According to r2SCAN+rVV10, the reaction O-H* + Ge2H6 → O-GeH2(GeH3)* + H2 on model SiOCH: methylated a-SiO2, 2.8 Si-CH3 nm⁻², 1.4 OH nm⁻² (1.45 nm² surface unit cell) (remark: this method missed its lab check on barriers; one patch of a glass that a learned potential made; the slab may have a lower form) has a transition-state energy relative to the adsorbed state of 1.98 eV and an E_TS − E(separated reactants) of 1.55 eV.